Simulation summary

Formula, Symmetry, System, Theory, Cell volume per atom [Å³ per atom]
Pt₄CoNi, "P4/mmm, no. 123", "superlattice, 1/1 stacking", SevenNet-l3i5 (machine-learned potential), 13.8
SrAgAu₄, "P-6m2, no. 187", -, PET-MAD-S 1.6 (machine-learned potential), 21.5